DFT results

With rev-vdW-DF2, we obtain for a (110) slab of Mg2PdZn [Fm-3m, no. 225] (4.6 Å slab) a vacuum work function of 3.79 eV.